Simulation summary

* amorphous HfO2 surface bearing 6.7 OH groups per nm², reaction SiH3(nBu) → SiH2(nBu)* + H* (with one of the surface's OH pulled off it and onto the Si in the product's settled form, so that the unit has no bond to the surface; SiH3(nBu) = butylsilane), 1.19 nm² surface unit cell, gas-phase pressure of 10 Pa: transition-state theory on ωB97M-V//r²SCAN+rVV10 (remark: r2SCAN+rVV10 missed its lab check on sticking probabilities; a product has no bond to the surface, and might desorb; one patch of a glass that a learned potential made; the product can fall back, so it assumes a further step that takes 1 s; with estimated vibrations) lg(r_net / s⁻¹) per site, competing pathways excluded, T = 150 °C -12.6, lg(r_net / s⁻¹) per site, competing pathways excluded, T = 250 °C -13.1, lg(r_net / s⁻¹) per site, competing pathways excluded, T = 350 °C -13.5, lg(r_net / s⁻¹) per site, competing pathways excluded, T = 450 °C -13.7
* bare W(110) slab, reaction Hf(OtBu)4 → Hf(OtBu)3* + OtBu* (Hf(OtBu)4 = tetrakis(tert-butoxo)hafnium) at a full inhibitor layer of butanethiol (bound by BuSH → C4H9S* + ½ H2; 6.1 per nm²), less one molecule per cell,, 1.48 nm² surface unit cell, gas-phase pressure of 10 Pa: transition-state theory on rev-vdW-DF2//r²SCAN+rVV10 (remark: not checked against measurements; a surface atom is drawn up, over an unknown barrier; from a constrained structure, not a true saddle; the final products' energy is unknown; the reference layer relaxed to a lower form; with estimated vibrations) lg(r_net / s⁻¹) per site, competing pathways excluded, T = 150 °C -79.0, lg(r_net / s⁻¹) per site, competing pathways excluded, T = 250 °C -65.3, lg(r_net / s⁻¹) per site, competing pathways excluded, T = 350 °C -55.9
* silicon (100) surface, 2×1 dimer reconstruction, with one hydrogen atom on each dimer atom, reaction MoO2(acac)2 → MoC10H14O5* + O* (MoO2(acac)2 = bis(acetylacetonato)dioxomolybdenum), 2.36 nm² surface unit cell, gas-phase pressure of 10 Pa: transition-state theory on HSE06-D3(BJ)//r²SCAN+rVV10 (remark: r2SCAN+rVV10 missed its lab check on sticking probabilities; other bonds change too; the product can fall back, so it assumes a further step that takes 1 s) lg(r_net / s⁻¹) per site, competing pathways excluded, T = 150 °C -0.2, lg(r_net / s⁻¹) per site, competing pathways excluded, T = 250 °C -0.7, lg(r_net / s⁻¹) per site, competing pathways excluded, T = 350 °C -1.0, lg(r_net / s⁻¹) per site, competing pathways excluded, T = 450 °C -1.7
* amorphous Al2O3 surface bearing 7.2 OH groups per nm², reaction O-[C3H9Si]* + WF6 → O-WF5* + [C3H9Si]F at a full inhibitor layer of (dimethylamino)trimethylsilane (bound by SiMe3(NMe2) + H* → SiC3H9* + C2H7N; 2.7 per nm²), 1.11 nm² surface unit cell, gas-phase pressure of 10 Pa: transition-state theory on HSE06-D3(BJ)//r²SCAN+rVV10 (remark: not checked against measurements; one patch of a glass that a learned potential made; the slab has a lower form; with estimated vibrations) lg(r_net / s⁻¹) per site, competing pathways excluded, T = 250 °C -8.6, lg(r_net / s⁻¹) per site, competing pathways excluded, T = 400 °C -6.9, lg(r_net / s⁻¹) per site, competing pathways excluded, T = 550 °C -5.9
* bare Mo(110), reaction [C6H13S]* + MoO2Cl2 → Cl* + [C6H13S]MoO2Cl* at a full inhibitor layer of hexanethiol (bound by HexSH → C6H13S* + ½ H2; 5.9 per nm²), less one molecule per cell,, 1.54 nm² cell, gas at 10 Pa: transition-state theory on rev-vdW-DF2//r²SCAN+rVV10 (remark: not checked against measurements; from a constrained structure, not a true saddle; other bonds change too; the adsorbed precursor is ionized, so this holds only at about one per cell; the reference layer relaxed to a lower form; the top may be a constrained point on the way into the layer; with estimated vibrations) lg(r_net / s⁻¹) per site, competing pathways excluded, T = 250 °C -6.1, lg(r_net / s⁻¹) per site, competing pathways excluded, T = 400 °C -4.9, lg(r_net / s⁻¹) per site, competing pathways excluded, T = 550 °C -4.0
* NH2/NH-terminated amorphous Si3N4 (4.3 NH2/nm², 4.3 NH/nm²), reaction [C6H5O]* + Hf(NMe2)4 → NMe2* + [C6H5O]Hf(NMe2)3 (Hf(NMe2)4 = tetrakis(dimethylamido)hafnium) at a full inhibitor layer of phenol (bound by phenol → C6H5O* + H*; 1.7 per nm²), 1.16 nm² surface unit cell, gas-phase pressure of 10 Pa: transition-state theory on rev-vdW-DF2//r²SCAN+rVV10 (remark: not checked against measurements; from a constrained structure, not a true saddle; its edge-sharing tetrahedra may be unusually reactive; one patch of a glass that a learned potential made; the slab has a lower form; with estimated vibrations) lg(r_net / s⁻¹) per site, competing pathways excluded, T = 150 °C -17.4, lg(r_net / s⁻¹) per site, competing pathways excluded, T = 250 °C -15.0, lg(r_net / s⁻¹) per site, competing pathways excluded, T = 350 °C -13.3
* TiN(111), with a full layer of O in the places of the next N, and H on one O in three, reaction O-H* + Hf(NMe2)4 → O-Hf(NMe2)3* + HNMe2 (Hf(NMe2)4 = tetrakis(dimethylamido)hafnium) at a full inhibitor layer of 3-hexyne (bound by hexyne + H* → C6H11*; 3.1 per nm²), less one molecule per cell,, 1.62 nm² cell, gas at 10 Pa: transition-state theory on rev-vdW-DF2//r²SCAN+rVV10 (remark: not checked against measurements; from a constrained structure, not a true saddle; other bonds change too; with estimated vibrations) lg(r_net / s⁻¹) per site, competing pathways excluded, T = 150 °C -20.4, lg(r_net / s⁻¹) per site, competing pathways excluded, T = 250 °C -17.5, lg(r_net / s⁻¹) per site, competing pathways excluded, T = 350 °C -15.5
* bare Ru(0001) slab, reaction [C6H5S]* + Ru(EtCp)2 → EtCp* + [C6H5S]Ru(EtCp)* (Ru(EtCp)2 = bis(ethylcyclopentadienyl)ruthenium) at a full inhibitor layer of benzenethiol (bound by PhSH → C6H5S* + ½ H2; 1.9 per nm²), 1.57 nm² surface unit cell, gas-phase pressure of 10 Pa: transition-state theory on optB88-vdW//r²SCAN+rVV10 (remark: not checked against measurements; from a constrained structure, not a true saddle; the final products' energy is unknown; with estimated vibrations) lg(r_net / s⁻¹) per site, competing pathways excluded, T = 150 °C -33.0, lg(r_net / s⁻¹) per site, competing pathways excluded, T = 250 °C -27.0, lg(r_net / s⁻¹) per site, competing pathways excluded, T = 350 °C -22.9
* amorphous SiO2 surface bearing 4.1 OH groups per nm², reaction [C2F3O2]* + HfCp(NMe2)3 → NMe2* + [C2F3O2]Hf(C5H5)(NMe2)2 (HfCp(NMe2)3 = (cyclopentadienyl)tris(dimethylamido)hafnium) at a full inhibitor layer of CF3COOH (bound by CF3COOH + OH* → C2O2F3* + H2O; 3.4 per nm²), less one molecule per cell,, 1.45 nm² surface unit cell, gas-phase pressure of 10 Pa: transition-state theory on ωB97M-V//r²SCAN+rVV10 (remark: not checked against measurements; one patch of a glass that a learned potential made; the slab has a lower form; with estimated vibrations) lg(r_net / s⁻¹) per site, competing pathways excluded, T = 150 °C -10.9, lg(r_net / s⁻¹) per site, competing pathways excluded, T = 250 °C -9.5, lg(r_net / s⁻¹) per site, competing pathways excluded, T = 350 °C -8.6
* bare Cu(111) slab, reaction [C6H6N]* + Ir(MeCp)(chd) → MeCp* + [C6H6N]Ir(chd) (Ir(MeCp)(chd) = (1,3-cyclohexadiene)(methylcyclopentadienyl)iridium) at a full inhibitor layer of aniline (bound by aniline → C6H6N* + ½ H2; 5.4 per nm²), less one molecule per cell,, 1.48 nm² surface unit cell, gas-phase pressure of 10 Pa: transition-state theory on r²SCAN+rVV10 (remark: not checked against measurements; an inhibitor lifts off the surface, over an unknown barrier; from a constrained structure, not a true saddle; includes a rearrangement of the surface; the products lie above the transition state; the top may be a constrained point on the way into the layer; with estimated vibrations) lg(r_net / s⁻¹) per site, competing pathways excluded, T = 150 °C -25.1, lg(r_net / s⁻¹) per site, competing pathways excluded, T = 250 °C -19.9, lg(r_net / s⁻¹) per site, competing pathways excluded, T = 350 °C -16.5
* amorphous Ta2O5 with 4.7 OH per nm², carrying the product of O-H* + Ru(acac)3 → O-Ru(acac)2* + Hacac, reaction Ru(acac)2* + H2 → RuH(acac)* + Hacac, 1.27 nm² cell, gas at 10 Pa: transition-state theory on r²SCAN+rVV10 (remark: not checked against measurements; a higher saddle may lie on the way; a structure isn't fully relaxed; an unconfirmed saddle; from a constrained structure, not a true saddle; one patch of a glass that a learned potential made; the slab has a lower form) lg(r_net / s⁻¹) per site, competing pathways excluded, T = 150 °C -7.4, lg(r_net / s⁻¹) per site, competing pathways excluded, T = 250 °C -4.7, lg(r_net / s⁻¹) per site, competing pathways excluded, T = 350 °C -3.3, lg(r_net / s⁻¹) per site, competing pathways excluded, T = 450 °C -2.5
* disordered RuO2 layer on Ru(0001), with 3.8 OH per nm² (a model of ruthenium's native oxide), reaction O-H* + Hf(NEtMe)4 → O-Hf(NEtMe)3* + HNEtMe (Hf(NEtMe)4 = tetrakis(ethylmethylamido)hafnium), 1.57 nm² cell, gas at 10 Pa: transition-state theory on rev-vdW-DF2//r²SCAN+rVV10 (remark: this method missed its lab check on sticking probabilities; a by-product's leaving isn't counted; a lower path may exist; a lower, reacted state exists; a structure isn't fully relaxed; assumes that the by-product leaves before the product settles; includes a change of the surface's moments; includes a rearrangement of the surface; its electronic state is in doubt; one patch of a glass that a learned potential made; the product can fall back, so it assumes a further step that takes 1 s; with estimated vibrations) lg(r_net / s⁻¹) per site, competing pathways excluded, T = 150 °C 4.1, lg(r_net / s⁻¹) per site, competing pathways excluded, T = 250 °C 4.1, lg(r_net / s⁻¹) per site, competing pathways excluded, T = 350 °C 4.0, lg(r_net / s⁻¹) per site, competing pathways excluded, T = 450 °C 4.0
* germanium (100) surface, 2×1 dimer reconstruction, with one hydrogen atom on each dimer atom, reaction Ge-H* + aniline → Ge-NHPh* + H2, 1.28 nm² surface unit cell, gas-phase pressure of 10 Pa: transition-state theory on ωB97M-V//r²SCAN+rVV10 (remark: r2SCAN+rVV10 missed its lab check on sticking probabilities; a lower path may exist; with estimated vibrations) lg(r_net / s⁻¹) per site, competing pathways excluded, T = 150 °C -22.7, lg(r_net / s⁻¹) per site, competing pathways excluded, T = 250 °C -18.5, lg(r_net / s⁻¹) per site, competing pathways excluded, T = 350 °C -15.6, lg(r_net / s⁻¹) per site, competing pathways excluded, T = 450 °C -13.5
* wurtzite CoO(0001) with 5.7 bridging OH per nm² (a model of cobalt's native oxide), reaction O-H* + Ru(EtCp)2 → O-Ru(EtCp)* + EtCpH (Ru(EtCp)2 = bis(ethylcyclopentadienyl)ruthenium) at a full inhibitor layer of butylphosphonic acid (bound by BuPO3H2 → PC4H10O3* + H*; 2.8 per nm²), 1.40 nm² cell, gas at 10 Pa: transition-state theory on rev-vdW-DF2//r²SCAN+rVV10 (remark: not checked against measurements; an unconfirmed saddle; other bonds change too; the separated products may be too high; this method nearly closes the oxide's gap; with estimated vibrations) lg(r_net / s⁻¹) per site, competing pathways excluded, T = 150 °C -40.2, lg(r_net / s⁻¹) per site, competing pathways excluded, T = 250 °C -32.7, lg(r_net / s⁻¹) per site, competing pathways excluded, T = 350 °C -27.6
* hydroxylated m-ZrO2(-111) surface (4.5 bridging OH/nm²), reaction O-H* + Zr(NMe2)4 → O-Zr(NMe2)3* + HNMe2 (Zr(NMe2)4 = tetrakis(dimethylamido)zirconium) at a full inhibitor layer of acetylacetone (enol) (bound by Hacac + OH* → C5H7O2* + H2O; 3.0 per nm²), 1.33 nm² surface unit cell, gas-phase pressure of 10 Pa: transition-state theory on rev-vdW-DF2//r²SCAN+rVV10 (remark: not checked against measurements; the inhibitors move aside, over an unknown barrier; with estimated vibrations) lg(r_net / s⁻¹) per site, competing pathways excluded, T = 150 °C -36.9, lg(r_net / s⁻¹) per site, competing pathways excluded, T = 250 °C -31.2, lg(r_net / s⁻¹) per site, competing pathways excluded, T = 350 °C -27.4
* bare cubic TaN(100), distorted, reaction HfCl4 → HfCl3* + Cl* at a full inhibitor layer of bis(dimethylamino)dimethylsilane (bound by SiMe2(NMe2)2 → SiC4H12N* + C2H6N*; 1.3 per nm²), 1.54 nm² cell, gas at 10 Pa: transition-state theory on r²SCAN+rVV10 (remark: not checked against measurements; its electronic state is in doubt; the ideal slab's distortion is peculiar to this cell; the product can fall back, so it assumes a further step that takes 1 s; with estimated vibrations) lg(r_net / s⁻¹) per site, competing pathways excluded, T = 150 °C -5.4, lg(r_net / s⁻¹) per site, competing pathways excluded, T = 250 °C -4.4, lg(r_net / s⁻¹) per site, competing pathways excluded, T = 350 °C -4.1
* hydroxylated hexagonal La2O3(0001), with 10.0 OH per nm², reaction [C4H9S]* + MoO2Cl2 → Cl* + [C4H9S]MoO2Cl at a full inhibitor layer of butanethiol (bound by BuSH + OH* → C4H9S* + H2O; 5.8 per nm²), less one molecule per cell,, 1.20 nm² cell, gas at 10 Pa: transition-state theory on HSE06-D3(BJ)//r²SCAN+rVV10 (remark: not checked against measurements; from a constrained structure, not a true saddle; other bonds change too; the products lie above the transition state; the slab has a lower form; the surface has many forms, and lower ones may exist; with estimated vibrations) lg(r_net / s⁻¹) per site, competing pathways excluded, T = 250 °C 3.9, lg(r_net / s⁻¹) per site, competing pathways excluded, T = 400 °C 3.0, lg(r_net / s⁻¹) per site, competing pathways excluded, T = 550 °C 2.3
* amorphous WO3 with 4.1 OH/nm² (model of the native oxide on W), reaction MoCl5 → MoCl4* + Cl* at a full inhibitor layer of acetic acid (bound by AcOH + OH* → C2H3O2* + H2O; 3.4 per nm²), 1.46 nm² surface unit cell, gas-phase pressure of 10 Pa: transition-state theory on r²SCAN+rVV10 (remark: not checked against measurements; one patch of a glass that a learned potential made; the product can fall back, so it assumes a further step that takes 1 s; with estimated vibrations) lg(r_net / s⁻¹) per site, competing pathways excluded, T = 250 °C -0.9, lg(r_net / s⁻¹) per site, competing pathways excluded, T = 400 °C -3.7, lg(r_net / s⁻¹) per site, competing pathways excluded, T = 550 °C -5.5
* pristine W-terminated WC(0001) surface, reaction MoO2Cl2 → MoO2Cl* + Cl* at a full inhibitor layer of aniline (bound by aniline → C6H6N* + ½ H2; 3.4 per nm²), less one molecule per cell,, 0.88 nm² surface unit cell, gas-phase pressure of 10 Pa: transition-state theory on optB88-vdW//r²SCAN+rVV10 (remark: not checked against measurements; an upper limit; the layer has a lower form; with estimated vibrations) lg(r_net / s⁻¹) per site, competing pathways excluded, T = 250 °C 4.2, lg(r_net / s⁻¹) per site, competing pathways excluded, T = 400 °C 4.2, lg(r_net / s⁻¹) per site, competing pathways excluded, T = 550 °C 4.1
* (0001) face of 4H-SiC with a single OH on every outermost silicon, reaction O-H* + Hf(NEtMe)4 → O-Hf(NEtMe)3* + HNEtMe (Hf(NEtMe)4 = tetrakis(ethylmethylamido)hafnium), 1.80 nm² surface unit cell, gas-phase pressure of 10 Pa: transition-state theory on ωB97M-V//r²SCAN+rVV10 (remark: r2SCAN+rVV10 missed its lab check on sticking probabilities; on the hexagonally stacked one of this polytype's two terraces) lg(r_net / s⁻¹) per site, competing pathways excluded, T = 150 °C 3.6, lg(r_net / s⁻¹) per site, competing pathways excluded, T = 250 °C 2.4, lg(r_net / s⁻¹) per site, competing pathways excluded, T = 350 °C 1.5, lg(r_net / s⁻¹) per site, competing pathways excluded, T = 450 °C 0.9